When (001)-oriented polar orthorhombic Hf0.5Zr0.5O2 (space group Pca2_1) between short-circuited (110)-oriented tungsten electrodes (8-cation-layer monodomain film, cation-ordered, biaxially strained by +2%, sharp interfaces, bcc W electrodes strained to the film lattice, P referenced to cubic fluorite) is calculated with LDA on r2SCAN+rVV10 geometries (remark: the same calculation in r2SCAN+rVV10 missed its lab check; includes any change in the interface's bonding), the n-type Schottky barrier for P away from the electrode relative to P toward it is -0.30 eV.